With HISS+SOC, we obtain for AgS₂ [Pa-3] a calculated band gap Eg of 0.00 eV. Calculations on a tungsten-on-molybdenum substitution (W(Mo)) (8-fold site) in a sheet of MoSTe (1 out of 12) with HISS yield a valence band maximum below the vacuum level of 5.67 eV. With PBEsol, we obtain for the (010) surface plane of Ru₃NiAl₆ [Amm2] (d_slab = 8.6 Å) a γ_surf of 1.94 J/m^2. With r2SCAN+D3(BJ), we obtain for Sc substituting for Ti in ZrTiSnS6 [P3m1] (1 in 4) a ΔE_sub of -0.58 eV. Calculations on La₃Pt₉AlB₂ [P-3m1] with r2SCAN yield a DOS within ~0.4 eV of EF of 0.311 states/eV per atom. Calculations on a chromium-on-titanium substitution (Cr(Ti)) in LiNbO3-type MgTiO₃ (1 out of 8) with PBEsol (remark: doubtful: differences from other cells or methods may come from unequal k-meshes, smearings or other settings) yield a highest spin magnetic moment among all atomic sites of 1.651 Bohr magnetons. With LDA, we obtain for a germanium-on-aluminum substitution (Ge(Al)) (next to 4 Al, 2 Ir and 6 Pt) in IrPt₂Al₃ [Fmmm] (1 out of 12) a DOS within ~0.4 eV of EF of 0.257 states/eV per atom. Calculations on a neutral magnesium-on-nickel antisite defect (Mg(Ni)) in MgNi₄As₂ [P4₂/mnm] (28-atom supercell) with LDA yield a DOS within ~0.4 eV of EF of 0.593 states/eV per atom.